Calculated properties

## clean (110) facet of RuAl, ordered monolayer of the thiol C11H24S (R-SH → RS* + ½ H2, R = undecyl), molecules packed at 5.32 per nm², 2 to a cell
optB88-vdW on rev-vdW-DF2 geometries results
remark: this kind of calculation missed its lab check; r2SCAN+rVV10's magnetism here may be an artefact; such changes were mostly too negative; noisy by about 0.05 eV
work function shift ΔΦ on coating: -1.41 eV